- Ca<sub>5</sub>LaAu<sub>6</sub> [Cmmm, no. 65]: r²SCAN states at Fermi level with spin-orbit coupling 0.64 per eV per atom
- ZrCuAuIn [F-43m, no. 216]: r²SCAN states at Fermi level with spin-orbit coupling 0.33 per eV per atom